compound & space group & system & theory & remark & result \\
\hline
Hf2ZrS4Se2 & C2 & sheet, 2 layers & rVV10 & doubtful & m$_e$* 0.45 m_e \\
V$_{10}$Mo & C2/m & (100) surface, film 15.9 angstroms in thickness & r²SCAN & - & mean nearest-neighbour (NN) spacing 2.470 Å; film thickness t from the outermost nuclear positions 15.09 Å; shortest interatomic distance 2.258 Å \\